## Th9PuO20 in P-1
r²SCAN+U results
first-neighbor distance r(Pu–O): 2.37 angstrom
first-neighbor distance r(Th–O): 2.41 angstrom

## TlPb2AlF8 in P-1
r²SCAN results
first-neighbor distance r(Al–F): 1.80 angstrom
first-neighbor distance r(Pb–F): 2.30 angstrom
first-neighbor distance r(Tl–F): 2.65 angstrom